Calculations on Sr$_2$PtRh$_3$ in R$\bar{3}$m, #166 with HSE06 hybrid DFT yield a lowest optical phonon at the zone centre (negative if imaginary) of 100.7 cm⁻¹.